Computed values

When cubic Pd<sub>2</sub>ZnAl intermetallic (space group Fm-3m) (spin-orbit: if heavy) is calculated with DFT-r2SCAN, the phonon-limited resistivity at 300 K along the most conductive direction (r2SCAN, with any spin-orbit correction) is 7.20 μΩ cm, the resistivity anisotropy ρ<sub>max</sub>/ρ<sub>min</sub> (r2SCAN, with any spin-orbit correction) is 1.00, the phonon contribution to the resistivity at 77 K from Ziman's formula with the r2SCAN functional and any spin-orbit coupling (SOC) correction is 1.40 μΩ cm, the phonon-limited TCR at 300 K (r2SCAN, including any SOC correction) is 0.351 % per K, the r2SCAN Drude scattering time τ of electrons at 300 K, including any SOC correction is 9.8 fs and the unscreened free-carrier plasma energy (r2SCAN meta-GGA, any SOC correction included) is 8.34 eV.

When tetragonal YB<sub>2</sub>C<sub>2</sub> (space group I4/mcm) is calculated with DFT-r2SCAN, the phonon-limited resistivity at 300 K along the most conductive direction (r2SCAN, with any spin-orbit correction) is 16.89 μΩ cm.

When Ni3Si (space group Pm-3m) (spin-orbit: if heavy) is calculated with DFT-r2SCAN, the phonon-limited resistivity at 300 K along the most conductive direction (r2SCAN, with any spin-orbit correction) is 36.36 μΩ cm, the resistivity anisotropy ρ<sub>max</sub>/ρ<sub>min</sub> (r2SCAN, with any spin-orbit correction) is 1.00, the phonon contribution to the resistivity at 77 K from Ziman's formula with the r2SCAN functional and any spin-orbit coupling (SOC) correction is 5.07 μΩ cm, the phonon-limited TCR at 300 K (r2SCAN, including any SOC correction) is 0.375 % per K, the electron momentum relaxation time at 300 K (Drude model) is 34.7 fs and the ħω_p (r²SCAN) is 1.97 eV.

We ran DFT-r2SCAN on orthorhombic Cu<sub>6</sub>Zn<sub>2</sub>Al intermetallic (space group Cmmm) and found that its phonon-limited resistivity at 300 K along the most conductive direction (r2SCAN, with any spin-orbit correction) is 4.08 μΩ cm.

We ran DFT-r2SCAN on orthorhombic NbZn<sub>2</sub>Ga intermetallic (space group Cmcm) and found that its phonon-limited resistivity at 300 K along the most conductive direction (r2SCAN, with any spin-orbit correction) is 17.59 μΩ cm.

We ran DFT-r2SCAN on CoRhAl6 (space group P31m) (spin-orbit: if heavy) and found that its phonon-limited resistivity at 300 K along the most conductive direction (r2SCAN, with any spin-orbit correction) is 15.62 μΩ cm, its resistivity anisotropy ρ<sub>max</sub>/ρ<sub>min</sub> (r2SCAN, with any spin-orbit correction) is 1.58, its phonon contribution to the resistivity at 77 K from Ziman's formula with the r2SCAN functional and any spin-orbit coupling (SOC) correction is 2.43 μΩ cm, its phonon-limited TCR at 300 K (r2SCAN, including any SOC correction) is 0.380 % per K, its r2SCAN Drude scattering time τ of electrons at 300 K, including any SOC correction is 20.4 fs and its ħω_p (r²SCAN) is 3.67 eV.

When orthorhombic scandium magnesium boride (ScMgB<sub>4</sub>) (space group Pmma) (spin-orbit: if heavy) is calculated with DFT-r2SCAN, the phonon-limited resistivity at 300 K along the most conductive direction (r2SCAN, with any spin-orbit correction) is 6.92 μΩ cm, the resistivity anisotropy ρ<sub>max</sub>/ρ<sub>min</sub> (r2SCAN, with any spin-orbit correction) is 2.92, the phonon contribution to the resistivity at 77 K from Ziman's formula with the r2SCAN functional and any spin-orbit coupling (SOC) correction is 0.28 μΩ cm, the relative temperature coefficient of the electron-phonon resistivity, d(ln ρ)/dT, at 300 K is 0.597 % per K, the r2SCAN Drude scattering time τ of electrons at 300 K, including any SOC correction is 26.4 fs and the unscreened free-carrier plasma energy (r2SCAN meta-GGA, any SOC correction included) is 4.02 eV.

When LiCuBe4 (space group F-43m) (spin-orbit: if heavy) is calculated with DFT-r2SCAN, the phonon-limited resistivity at 300 K along the most conductive direction (r2SCAN, with any spin-orbit correction) is 13.98 μΩ cm, the resistivity anisotropy ρ<sub>max</sub>/ρ<sub>min</sub> (r2SCAN, with any spin-orbit correction) is 1.00, the phonon contribution to the resistivity at 77 K from Ziman's formula with the r2SCAN functional and any spin-orbit coupling (SOC) correction is 0.74 μΩ cm, the relative temperature coefficient of the electron-phonon resistivity, d(ln ρ)/dT, at 300 K is 0.501 % per K, the r2SCAN Drude scattering time τ of electrons at 300 K, including any SOC correction is 23.4 fs and the unscreened free-carrier plasma energy (r2SCAN meta-GGA, any SOC correction included) is 3.87 eV.